Simulation summary

crystal; space group; case; functional; remark; formation enthalpy [eV per atom]
Ta8Ru3Zn; P4/mmm; -; DFT-PBEsol; -; -0.17
CrRh5; P4/mmm; -; DFT (LDA); doubtful: it includes the strain energy of another functional's geometry; -0.03
V6SnSb; Pm-3; -; SevenNet-0 (machine-learned potential); -; -0.10
K2LaSbTe3S; Pm; -; DFT-r2SCAN; -; -1.26
Nb2BiN6; C2/m; -; DFT-PBEsol; -; 0.41
Nb3VAu2; P-1; -; DFT-PBEsol; -; -0.11
CaLaMn4Ge4; P4/mmm; -; DFT-PBEsol; -; -0.41
Ga3BNAs3; Cm; -; DFT-r2SCAN; -; -0.15
Cs2AgAuCl5F; Fmm2; -; revTPSS; doubtful: it includes the strain energy of another functional's geometry; -1.19
Na2AuCuSe2; C2/m; -; SG4; -; -0.47
ordered Sr0.75Ca0.25O; Pm-3m; -; DFT-HSE06; -; -2.82
HfVSe3Te; Pm; spins ferromagnetic; rev-vdW-DF2; -; -0.87